| formula | system | method | remark | Gibbs energy of the reactant complex relative to the separated reactants (25 °C) [kJ/mol] | Gibbs energy of the first transition state relative to the separated reactants (B-F forms, 25 °C) [kJ/mol] | Gibbs energy of the intermediate relative to the separated reactants (adduct, 25 °C) [kJ/mol] | Gibbs energy of the second transition state relative to the separated reactants (B-N breaks and H transfer, 25 °C) [kJ/mol] | Gibbs energy of the product complex relative to the separated reactants (25 °C) [kJ/mol] |
|---|---|---|---|---|---|---|---|---|
| aqueous cleavage of the B-N bond of B(OH)2-NHBH2 (a cluster model of boron nitride) by F⁻ | 3 further explicit waters, etchant at 1 mol/L, associative path | ωB97M-V/SMD//B3LYP-D4 | this method missed its lab check | 24.7 | 50.5 | 27.3 | 114.4 | -9.7 |